## TlWB3O8 in #1
DFT-PBEsol results
net magnetic moment μ: 0.00 μ_B/atom